Computed values

- Sc₄InAl [P-6m2]: MACE-MPA-0 (machine-learned potential) single-crystal elastic constant C44 50.99 GPa, VRH Poisson's ratio 0.219, polycrystalline longitudinal sound velocity 5.738 km/s, aggregate shear-wave velocity VS 3.443 km/s, elastic Debye temperature θD 402.4 K